DFT results

At the hybrid DFT (HSE06) level, Be3Te2Cl2 in I-42d shows a theoretical Eg (direct) of 3.76 eV.